compound, space group, system, theory, remark, result
La6As2SbBi3, P-1, "Te substituting for Bi (site 2 of 2), 1 in 9", vdW-DF2, -, mean density of states in a window of roughly ±0.4 eV centred on E_F 0.202 states/eV per atom
SrCaIr2Si2 (strontium calcium iridium silicide), P4mm, "cobalt incorporated on the iridium sublattice (Co_{Ir}), 1-in-8 replacement", MACE-MPA-0 (machine-learned potential), doubtful: it relaxed to a cell whose proportions differ from the given one's by over 8%, substitutional energy 0.8 eV
La2IrRhB2N2, P-4m2, "(001) surface, 15.0 Å film", HSE06, doubtful: it includes the strain energy of another functional's geometry, surface energy 1.0 J m⁻²
Ge4N8SiSn, R3m, -, SevenNet-0 (machine-learned potential), -, "second-order elastic constant C44 106.8 GPa; highest phonon frequency at q = 0 for the cell used in the calculation 755.5 1/cm; energy of mixing ΔE_mix (reference states: Ge2SiN4 and Ge2SnN4, both in space group R3m) 43.62 meV atom⁻¹; VRH Poisson's ratio 0.272; empirical Vickers hardness estimate 17.54 GPa; v_L (polycrystal) 7.732 km/s"